First-principles data

| crystal | symmetry | theory | vL (polycrystal) [km s⁻¹] | transverse wave speed cT in a polycrystalline solid [km s⁻¹] | elastic-constant Debye temperature TD [K] |
|---|---|---|---|---|---|
| Al2Ga3NP4 | C2 | GFN1-xTB (tight binding) | 6.124 | 3.462 | 423.3 |
| In4AsPSb2 | I-4 | GAM | 3.690 | 2.155 | 221.4 |
| CsKCdPbO4 | P2/m | DFT (PBEsol) | 4.170 | 2.135 | 278.3 |
| calcium hafnium oxide (Ca6HfO8) | Fm-3m | MACE-MPA-0 (machine-learned potential) | 6.886 | 4.090 | 549.4 |